Calculated properties

compound & system & theory & remark & result \\
\hline
dissociation step *CHC(O)O → *CO$_{2}$ + *CH on the (111) facet of Ir & - & optB88-vdW//rev-vdW-DF2 & not checked against measurements & reaction energy for separately adsorbed reactants and products -0.70 eV \\
non-crystalline Si$_{3}$N$_{4}$ with 4.3 surface NH$_{2}$ and 4.3 surface NH per square nanometer & reaction [C2F3O2]* + Ru(tmm)(CO)3 → [C2F3O2]Ru(tmm)(CO)2* + CO (Ru(tmm)(CO)3 = tricarbonyl(trimethylenemethane)ruthenium) at a full inhibitor layer of CF3COOH (bound by CF3COOH + NH2* → C2O2F3* + NH3; 3.4 per nm²), 1.16 nm² cell & optB88-vdW//r²SCAN+rVV10 & not checked against measurements; its edge-sharing tetrahedra may be unusually reactive; one patch of a glass that a learned potential made; the slab has a lower form & reaction energy before product desorption, relative to the separated reactants 0.82 eV; ΔE$_{r}$ for non-interacting reactants going to non-interacting products 1.05 eV \\
amorphous HfO2 with 6.7 OH per nm² & reaction Ru(dmpd)2 → Ru(dmpd)* + dmpd* (Ru(dmpd)2 = bis(2,4-dimethylpentadienyl)ruthenium), 1.19 nm² cell & optB88-vdW//r²SCAN+rVV10 & not checked against measurements; one patch of a glass that a learned potential made; other bonds change too & reaction energy before product desorption, relative to the separated reactants 0.93 eV \\
bare Ru(0001) & reaction RuO4 → RuO3* + O* at a full inhibitor layer of iodoethane (bound by EtI → C2H4* + I* + ½ H2; 2.5 per nm²), 1.57 nm² cell & r²SCAN+rVV10 & not checked against measurements; the inhibitors move aside, over an unknown barrier & reaction energy before product desorption, relative to the separated reactants -4.25 eV \\
the reaction TiBr4* → TiBr3* + Br* on Si-terminated C49-TiSi2(021) (axes a < c < b) & - & rev-vdW-DF2 & this method puts whole depositions too far uphill; the surface itself rearranges & reaction energy for separately adsorbed reactants and products -1.57 eV \\
clean TiN(100) & reaction [C5H7O2]* + Hf(NMe2)4 → NMe2* + [C5H7O2]Hf(NMe2)3* (Hf(NMe2)4 = tetrakis(dimethylamido)hafnium) at a full inhibitor layer of acetylacetone (enol) (bound by Hacac → C5H7O2* + ½ H2; 3.4 per nm²), less one molecule per cell,, 1.78 nm² cell & r²SCAN+rVV10 & not checked against measurements; other bonds change too & reaction energy before product desorption, relative to the separated reactants -0.47 eV \\
decomposition of surface-bound CH$_{3}$CH$_{2}$OH to surface-bound CH$_{2}$CH$_{2}$OH and H on Rh(111) with 9.9 coadsorbed CO per nm² & 1.01 nm² cell & optB88-vdW//rev-vdW-DF2 & not checked against measurements & reaction energy for separately adsorbed reactants and products 0.69 eV \\
reaction cyclo[C(CH2CH3)CH2CH2CHCH]* → EtCpH* + H* on Ni/Si-terminated NiSi(010) (axes b < a < c) & EtCpH: 1-ethylcyclopentadiene & optB88-vdW//rev-vdW-DF2 & not checked against measurements & reaction energy for separately adsorbed reactants and products -0.46 eV \\
a-SiO$_{2}$ slab with 4.1 surface OH per nm² & reaction Mo(CO)6 → Mo(CO)5* + CO at a full inhibitor layer of trimethoxy(phenyl)silane (bound by SiPh(OMe)3 + H* → SiC8H11O2* + CH4O; 2.1 per nm²), 1.45 nm² cell & HSE06-D3(BJ)//r²SCAN+rVV10 & not checked against measurements; one patch of a glass that a learned potential made; the slab has a lower form & reaction energy before product desorption, relative to the separated reactants 1.35 eV; ΔE$_{r}$ for non-interacting reactants going to non-interacting products 0.75 eV \\
reaction Al(C₂H₅)₃* + RuCl₄* → Al(C₂H₅)₃Cl* + RuCl₃* on the Al-terminated RuAl(100) surface & - & rev-vdW-DF2 & this method puts whole depositions too far uphill; a pose with a barely broken bond is lower; a bond is so stretched that an adsorbate may be little more than its pieces & reaction energy for separately adsorbed reactants and products 0.11 eV \\
splitting of surface-bound Al(CH$_{3}$CH(CH$_{2}$)CH$_{3}$)2(Me-amd) into the adsorbates Al(CH$_{3}$CH(CH$_{2}$)CH$_{3}$)2 and Me-amd on Al$_{3}$Sc(111) terminated by a mixed Al–Sc layer & Me-amd: N,N'-dimethylacetamidinate & RPBE//rev-vdW-DF2 & this method puts whole depositions too far uphill & reaction energy for separately adsorbed reactants and products -0.19 eV \\
Ge(001)-2×1 with H termination outside the reaction site and one B substituted for the first atom's dimer partner & reaction Cl* + H* → HCl(g) (recombinative desorption) at neighbouring atoms of two dimers in one row (Ge-Cl and Ge-H), no H on B, 2.56 nm² cell & RPBE//r²SCAN+rVV10 & not checked against measurements & reaction energy including product desorption 1.51 eV \\
the reaction CHNH* → HCN* + H* on Mo(110) & - & rev-vdW-DF2 & not checked against measurements & reaction energy for separately adsorbed reactants and products -0.67 eV \\
amorphous LaAlO3 & reaction La-O + HF → La-F + H-O of one molecule with one La-O bond, at one 2.59 Å bond picked as typical, with the attacked La bonded to 7 O, and the leaving O to 1 Al and 3 La at angles of 92°, 99° and 102° to the bond & PBE0-D3(BJ) on r²SCAN+rVV10 geometries & the same calculation in r2SCAN+rVV10 missed its lab check on reaction energies; a learned potential made the glass; other bonds change too; the search is unsure in glasses with a metal; the molecule falls apart with no barrier & energy of reaction from the separated gas molecule and glass, negative when energetically favored -0.53 eV \\
Cu$_{2}$O(100) model of the Cu native oxide, with 5.6 bridging OH sites per nm² & reaction O-[C6H11]* + Hf(NMe2)4 → O-Hf(NMe2)3* + [C6H11]NMe2 (Hf(NMe2)4 = tetrakis(dimethylamido)hafnium) at a full inhibitor layer of 3-hexyne (bound by hexyne + H* → C6H11*; 2.8 per nm²), less one molecule per cell,, 1.43 nm² cell & HSE06-D3(BJ)//r²SCAN+rVV10 & not checked against measurements & reaction energy before product desorption, relative to the separated reactants 0.92 eV \\
the reaction COH* → OH* + C* on Si-terminated Mo3Si(110) & - & r²SCAN+rVV10//rev-vdW-DF2 & not checked against measurements & reaction energy for separately adsorbed reactants and products -0.46 eV \\
a-TiO$_{2}$ slab with 4.1 surface OH per nm² & reaction Hacac → acac* + H* (by O-H scission; Hacac = acetylacetone (enol)), 1.46 nm² cell & HSE06-D3(BJ)//r²SCAN+rVV10 & not checked against measurements; one patch of a glass that a learned potential made & reaction energy before product desorption, relative to the separated reactants -1.29 eV \\
reaction HF* → F* + H* on Si-terminated tetragonal MoSi2(112) precovered with 14.5 F per nm² & 1.24 nm² cell & optB88-vdW//rev-vdW-DF2 & not checked against measurements; the surface itself rearranges; an adsorbed state may be short-lived; the layer has a lower arrangement that the search missed; may include a further rebuilding of the surface & reaction energy for separately adsorbed reactants and products -1.05 eV \\
Al–acac bond scission (Al(acac)(CH$_{3}$)* → Al(CH$_{3}$)* + acac*) over Al/Rh-terminated RhAl(110) & acac: acetylacetonate & rev-vdW-DF2 & this method puts whole depositions too far uphill & reaction energy for separately adsorbed reactants and products 0.87 eV \\
W(110) with 0.9×10¹⁴ cm⁻² F adsorbed on the terrace & etch step *WF4 + *F → WF5(g) (the W is an adatom, and takes F from the terrace), 1.13 nm² cell & RPBE//r²SCAN+rVV10 & not checked against measurements; the open-shell product is less sure & ΔE to the separated products 2.91 eV; energy of the desorbed gaseous product relative to its adsorbed state 2.28 eV; ΔE$_{des}$ of the volatile product from its most stable adsorbed configuration located 2.35 eV \\
dissociation step *SiH$_{3}$CH$_{3}$ → *CH$_{3}$ + *SiH$_{3}$ on the (111) facet of Cu & - & optB88-vdW//rev-vdW-DF2 & not checked against measurements & reaction energy for separately adsorbed reactants and products 0.46 eV \\
WOCl$_{4}$* + Si* -> WOCl$_{3}$* + SiCl* step on the Si-terminated tetragonal WSi$_{2}$(112) slab & - & r²SCAN+rVV10//rev-vdW-DF2 & this method puts whole depositions too far uphill; the surface itself rearranges & reaction energy for separately adsorbed reactants and products -0.84 eV \\
CH$_{2}$NCH* → CHNCH* + H* on Al/Ir-terminated IrAl(110) & - & RPBE//rev-vdW-DF2 & not checked against measurements & reaction energy for separately adsorbed reactants and products -0.34 eV \\
dimer-reconstructed Ge(100)-(2×1) surface with each dimer atom capped by one Cl & etch step (*Ge)GeCl3 + *Ge-Cl → *Ge-*Ge + GeCl4(g), where the two that stay were already bonded before the step (GeCl4 leaving, with a neighbour's Cl; once the site has reacted with 2 HCl), 1.28 nm² cell & HSE06-D3(BJ)//r²SCAN+rVV10 with a ωB97M-V cluster correction & r2SCAN+rVV10 missed its lab check on desorption; includes the strain of a crowded layer & ΔE to the separated products 1.27 eV; energy of the desorbed gaseous product relative to its adsorbed state 0.45 eV \\